{"compound": "In3AlAsSb3", "space_group": "P3m1, trigonal", "method": "HSE06", "Voigt–Reuss–Hill shear modulus [GPa]": 26.21, "modulus of elasticity (Hill average) [GPa]": 66.84, "elastic modulus C11 [GPa]": 86.73, "elastic modulus C12 [GPa]": 34.28, "elastic modulus C13 [GPa]": 25.15, "elastic modulus C33 [GPa]": 102.9}
{"compound": "Sb4Se3", "space_group": "Pnma, orthorhombic", "system": "under 2 GPa pressure", "method": "rVV10", "lowest zone-center optical phonon frequency (negative if imaginary) [cm⁻¹]": 20.87}